Simulation summary

GGA-PBEsol predicts that a neutral Zn vacancy defect ($\mathrm{Vac_{Zn}}$) (12-fold site) in CaZn$_{2}$ in P6$_{3}$/mmc (36-atom cell) has a density of states within about 0.4 eV of the Fermi level of 0.474 states/eV per atom.
GGA-PBEsol predicts that a neutral B vacancy (site 1 of 4) in InB4N4P in R3m (40-atom cell) has a density of states within about 0.4 eV of the Fermi level of 0.156 states/eV per atom.
GGA-PBEsol predicts that a neutral W-on-Ta antisite defect ($\mathrm{W_{Ta}}$) in TaW$_{6}$Al in P4/mmm (32-atom cell) has a density of states within about 0.4 eV of the Fermi level of 0.683 states/eV per atom.
BEEF-vdW predicts that Cu-site Au ($\mathrm{Au_{Cu}}$) (site 1 of 2) in Co$_{7}$Ag$_{5}$Cu$_{2}$ in P3m1 (25% Au) has a density of states within about 0.4 eV of the Fermi level of 0.748 states/eV per atom, a spin polarisation near the Fermi level of -60.72 %, a net spin moment of the cell of 23.31 μB and a largest spin moment on one atom of 1.743 μB.